Computed values

CH3NC(CH3)(O)NCH3 adsorbed on Ni(111)
functional: rev-vdW-DF2
shortest N–Ni bond length between adsorbate and surface: 1.94 angstrom
shortest O–Ni bond length between adsorbate and surface: 1.86 angstrom
length of the longest C-N bond within the adsorbed species: 1.54 angstrom
C–C bond length in the adsorbate: 1.53 angstrom
r(C–O) within the adsorbate: 1.35 angstrom

benzotriazole adsorbed on bare NiAl(110), molecular adsorption, coverage 1.08 nm⁻²
functional: rev-vdW-DF2
shortest bond from adsorbate N to surface Ni: 1.93 angstrom

Ti(NMe2)4 adsorbed on bare NiSi(010), in the setting Pnma, whose b is the shortest axis, molecular adsorption, coverage 0.44 nm⁻²
functional: rev-vdW-DF2
remark: the thin slab distorts; the surface is metastable, as it has a lower form
shortest bond from adsorbate N to surface Ni: 2.04 angstrom

CH$_{3}$N(CH$_{3}$)CHCHN(CH$_{3}$)CH$_{3}$ adsorbed at the Ni-terminated (100) face of δ-Ni$_{2}$Si, with axes b < a < c
functional: rev-vdW-DF2
shortest N–Ni bond length between adsorbate and surface: 2.08 angstrom
shortest C–Ni bond length between adsorbate and surface: 2.05 angstrom
length of the longest C-N bond within the adsorbed species: 1.49 angstrom
C–C bond length in the adsorbate: 1.42 angstrom
r(C–H) within the adsorbate: 1.14 angstrom